| crystal | symmetry | functional | remark | ΔH_mix relative to Fr5HBr4 (I4/m) and Cs5HBr4 (I4/m) [meV per atom] |
|---|---|---|---|---|
| Fr3Cs2HBr4 | C2/m, no. 12 | PBEsol | doubtful: the cell and its end members may not have kept one structure | 0.751 |